## TeSe2 (C2), sheet, 5 layers
HISS results
computed band gap: 2.03 eV